HSE06 with spin–orbit coupling gives free carriers (electrons) in platinum(II) sulfate [P42/m] (remark: The electrons are so heavy that they may hop rather than move in bands, which the calculation assumes) a maximum power factor divided by relaxation time at 300 K of 11 ×10¹⁰ W/(m K² s), a maximum power factor divided by relaxation time at 600 K of 15 ×10¹⁰ W/(m K² s) and a maximum power factor divided by relaxation time at 900 K of 14 ×10¹⁰ W/(m K² s). r²SCAN and r²SCAN+rVV10 gives C6H12CaO14P2 [P-1] an electronic dielectric constant of 2.51, an ε_ionic of 2.34, a refractive index (RI) of 1.58, a birefringence Δn of 0.183, a normal-incidence reflectance below the band gap of 0.051 and an αe of 26.9 Å³ per formula unit. HSE predicts that KLiZnO2 [C2/m] has an electronic dielectric constant of 3.03, a refractive index (RI) of 1.74, a birefringence Δn of 0.055, a normal-incidence reflectance below the band gap of 0.073 and an αe of 6.13 Å³ per formula unit. r²SCAN predicts that BaCuCrSe3 [P21/m] (remark: without LO-TO splitting) has a top zone-centre optical mode of 253 1/cm.